Computed values

When the gas-phase dissociative ionization e⁻ + GeMe2(NH2) → GeMe2⁺ + NH2 + 2 e⁻ is calculated with PBE0-D3(BJ)//ωB97X-D3(BJ) (remark: not checked against measurements), the thermochemical threshold energy at 0 K is 10.30 eV. We ran CCSD(T)//ωB97X-D3(BJ) on the gas-phase dissociative electron attachment e⁻ + SiMe2(nPr) → SiMe(nPr)⁻ + CH3 (remark: not checked against measurements) and found that its thermochemical threshold energy at 0 K is 2.12 eV. When the gas-phase ion-pair formation e⁻ + ZnCl(NEt2) → ZnCl⁻ + NEt2⁺ (rearranged) + e⁻ is calculated with B2GP-PLYP-D3(BJ)//ωB97X-D3(BJ) (remark: not checked against measurements), the thermochemical threshold energy at 0 K is 5.96 eV. We ran B2GP-PLYP-D3(BJ)//ωB97X-D3(BJ) on the electron-impact fragmentation of BeBr2 gas into the cation BeBr⁺ and the atomic anion Br⁻ (remark: not checked against measurements) and found that its thermochemical threshold energy at 0 K is 10.03 eV. We ran r2SCAN-D4//ωB97X-D3(BJ) on the gas-phase dissociative ionization e⁻ + Al(NEt2)3 → Al(NEt2)2 + NEt2⁺ (rearranged) + 2 e⁻ (remark: not checked against measurements) and found that its thermochemical threshold energy at 0 K is 8.87 eV. We ran ωB97M-V//ωB97X-D3(BJ) on the gas-phase dissociative ionization e⁻ + GaCl(OiPr) → Ga(OiPr) + Cl⁺ + 2 e⁻ (remark: not checked against measurements) and found that its thermochemical threshold energy at 0 K is 15.09 eV. We ran r2SCAN-D4//ωB97X-D3(BJ) on the gas-phase dissociative ionization e⁻ + Ir(CO)(PH3) → Ir(CO) + PH3⁺ + 2 e⁻ (remark: not checked against measurements) and found that its thermochemical threshold energy at 0 K is 11.52 eV. When the gas-phase dissociative electron attachment e⁻ + ZrCl3(OEt) → ZrCl3⁻ + OEt is calculated with ωB97M-V//ωB97X-D3(BJ) (remark: not checked against measurements; a ground state's spin is unsure; a structure keeps a stray imaginary mode), the thermochemical threshold energy at 0 K is 3.52 eV. We ran r2SCAN-D4//ωB97X-D3(BJ) on the gas-phase dissociative ionization e⁻ + MoCl5(SMe) → MoCl5 + SMe⁺ + 2 e⁻ (remark: not checked against measurements) and found that its thermochemical threshold energy at 0 K is 9.91 eV. When the gas-phase dissociative ionization e⁻ + Ga(C5Me5)Me → Ga(C5Me5)⁺ + CH3 + 2 e⁻ is calculated with PBE0-D3(BJ)//ωB97X-D3(BJ) (remark: not checked against measurements; a structure keeps a stray imaginary mode), the thermochemical threshold energy at 0 K is 7.44 eV. We ran CCSD(T)//ωB97X-D3(BJ) on the gas-phase dissociative ionization e⁻ + GaF2(OH) → GaF(OH) + F⁺ + 2 e⁻ (remark: not checked against measurements) and found that its thermochemical threshold energy at 0 K is 22.67 eV. When the gas-phase dissociative ionization e⁻ + SnH2(OMe)2 → SnH(OMe)2⁺ + H + 2 e⁻ is calculated with PBE0-D3(BJ)//ωB97X-D3(BJ) (remark: not checked against measurements), the thermochemical threshold energy at 0 K is 10.30 eV. When the electron-impact fragmentation of SiHFBrI gas into the cation SiFBrI⁺ and the atomic anion H⁻ is calculated with CCSD(T)//ωB97X-D3(BJ) (remark: not checked against measurements), the thermochemical threshold energy at 0 K is 10.80 eV. When the reaction WF2Cl2(g) + e⁻ → WFCl2⁺(g) + F(g) + 2e⁻ is calculated with r2SCAN-D4//ωB97X-D3(BJ) (remark: not checked against measurements; a ground state's spin is unsure), the thermochemical threshold energy at 0 K is 13.29 eV. When the gas-phase dissociative ionization e⁻ + PH2(SMe) → PH(SMe)⁺ + H + 2 e⁻ is calculated with B2GP-PLYP-D3(BJ)//ωB97X-D3(BJ) (remark: not checked against measurements), the thermochemical threshold energy at 0 K is 10.64 eV. When the reaction RhFCl2(g) + e⁻ → RhFCl⁺(g) + Cl(g) + 2e⁻ is calculated with ωB97M-V//ωB97X-D3(BJ) (remark: not checked against measurements; a ground state's spin is unsure), the thermochemical threshold energy at 0 K is 12.46 eV.